BaAgF6 (space group R-3m) by BLYP => lowest zone-center optical phonon frequency (negative if imaginary) 30.87 cm-1
NiTeS$_2$ (space group R-3m) by MACE-MPA-0 (machine-learned potential) => lowest zone-center optical phonon frequency (negative if imaginary) 37.24 cm-1